Calculated properties

| compound | space group | method | remark | highest zone-center phonon [cm⁻¹] |
|---|---|---|---|---|
| AlZr4SiN2 | P-6m2 | PET-MAD-S 1.6 (machine-learned potential) | without LO-TO splitting | 499 |